Simulation summary

Task: estimate the PET-OMat-S (machine-learned potential) result for Mn4Fe2Pt2PdNi (I4mm, No. 107) (remark: doubtful: the cell and its end members may not have kept one structure).
Answer: energy of mixing from Fe6Pt2PdNi and Mn6Pt2PdNi in the P4mm structure 0.248 meV/atom